RPBE//r2SCAN+rVV10 run on amorphous SiO2 with 4.1 F per nm², etch step (*O)SiF3 + F(g) → *O• + SiF4(g) (F• breaking the last Si-O back bond, from the Si side; once the site has reacted with 2 HF), at a site where one Si atom starts bonded to F at 1.56, F at 1.57, F at 1.57, O at 1.60 Å, 1.45 nm² cell (remark: not checked against measurements; one patch of a glass that a learned potential made; one site of one small amorphous model; the surface is metastable, as it has a lower form) finished: initial-state adsorption energy E_ads (negative values indicate binding) = -0.01 eV, energy of the separated products relative to the separated reactants = -1.31 eV, reaction energy from the separated reactants to the adsorbed products, before desorption = -0.96 eV, product desorption energy = -0.35 eV